First-principles data

[r2SCAN+rVV10] LiAlH4 (space group I41/a): scattering efficiency S of the strongest band at Raman shifts from 1500 to 3000 cm⁻¹ = 1619.7 10⁻⁹ per cm and steradian